Simulation summary

[PBE+D3] Sb₂Te₃, sheet: electron affinity = 4.18 eV
[WC] Sb₄SSe₂Te₃, sheet (remark: doubtful): electron affinity = 4.56 eV
[HSE06@PBE] SnZnTe₂, sheet (remark: doubtful): electron affinity = 4.35 eV
[PBE] ScAsSe₂Te, sheet (remark: doubtful): electron affinity = 5.17 eV
[LAK] AsSbSTe2, sheet (remark: doubtful): electron affinity = 4.84 eV
[PBE+SOC] GaS, sheet, uniaxial strain ε_yy = -0.75%, y in-plane and ⊥ shortest lattice vector: electron affinity = 3.75 eV
[LAK] GeSSe, sheet, in-plane ε_xx = ε_yy = +1% (remark: doubtful): electron affinity = 5.88 eV
[PBE] AsSbI₆, sheet: electron affinity = 4.07 eV
[HSE06] SnCdSSe, sheet, in-plane ε_xx = ε_yy = -1.6% (remark: doubtful): electron affinity = 3.37 eV
[LDA] MoTe2, sheet: electron affinity = 3.92 eV
[PW91] Bi₂InSbTe₆, sheet, in-plane ε_xx = ε_yy = +1.5% (remark: doubtful): electron affinity = 4.98 eV
[r2SCAN] Pt₄Tl₂Bi₃Cl₃, sheet (remark: doubtful): electron affinity = 3.67 eV
[HSE06@PBE] MgP2SnS6, sheet: electron affinity = 3.50 eV
[r2SCAN] GeSb₂Se₂Te₂, sheet, uniaxial strain ε_yy = +1%, y in-plane and ⊥ shortest lattice vector (remark: doubtful): electron affinity = 3.99 eV
[PBEsol] InOCl, sheet: electron affinity = 4.91 eV
[PBEsol] In2GaSe2S, sheet: electron affinity = 4.46 eV
[PW91] CuAlTe₂, sheet: electron affinity = 3.61 eV
[PBE] PbSnO₂, sheet, in-plane ε_xx = ε_yy = +0.8%: electron affinity = 2.23 eV
[PBEsol] In₆Te₃SeS₂, sheet (remark: doubtful): electron affinity = 4.16 eV
[PBEsol] In₅SbSe₉, sheet, lattice fixed to that of Bi₅SbSe₉: electron affinity = 5.16 eV
[r2SCAN] CdBi₂SnS₆, sheet (remark: doubtful): electron affinity = 5.41 eV
[PBE] TiS2, sheet: electron affinity = 5.73 eV
[PBEsol] WSe₂, sheet, in-plane ε_xx = ε_yy = +1%: electron affinity = 3.60 eV
[MS2] CdPbO2, sheet (remark: doubtful): electron affinity = 2.45 eV
[PBE] Bi₂STe₂, sheet (remark: doubtful): electron affinity = 5.04 eV
[LDA] BiSbSe₃, sheet, in-plane ε_xx = ε_yy = +2.25%: electron affinity = 5.56 eV
[PBE0@PBE] WMo₂S₄TeSe, sheet (remark: doubtful): electron affinity = 2.86 eV
[PBE] WSeTe, sheet (remark: doubtful): electron affinity = 3.93 eV
[PBE] HfZrSiGeTe₈, sheet, ε = +2% along the shortest lattice translation, zero transverse strain: electron affinity = 4.03 eV
[HSE03] W₂MoS₆, sheet, +2.4% uniaxial strain along the shortest lattice vector: electron affinity = 3.98 eV
[r2SCAN] Ga₆Te₃SeS₂, sheet (remark: doubtful): electron affinity = 3.73 eV
[MS2] WSSe, sheet (remark: doubtful): electron affinity = 3.39 eV